First-principles data

Calculations on tetragonal intermetallic Zr4PtGa (#124) with r2SCAN yield a Zr-4d N(EF) per eV per Zr atom of 0.96, a Pt-5d N(EF) per eV per Pt atom of 0.17, a Ga-4s N(EF) per eV per Ga atom of 0.022 and a Ga-4p N(EF) per eV per Ga atom of 0.35.
With r2SCAN+rVV10, we obtain for Fd-3m Bi2Ru2O7(110) on P-4m2 InGaAs2(100) [zincblende (110)] (remark: this method failed a lab check: work of separation) a work per unit area to separate the interface into two free surfaces of 1.03 J m-2.
With HSE06, we obtain for Rb6AgCl8 (R-3) a calculated band-gap energy of 0.89 eV.
With r2SCAN with HSE06 band edges, we obtain for an aluminum-on-vanadium antisite defect in monoclinic aluminum vanadium oxide (AlV3O9) (#15) (site 4e at 0 0.49 0.25, in the growth that favours it most) a formation energy at the VBM for charge state +1 of 3.01 eV, a formation energy at the VBM for charge state 0 of 4.46 eV, a formation energy at the VBM for charge state -1 of 5.76 eV and a formation energy at the VBM for charge state -2 of 8.46 eV.